With PBEsol, we obtain for the vanadium boride VB (I4₁/amd) a density of states N(E) averaged over approximately E_F ± 0.2 eV of 0.336 states/eV per atom.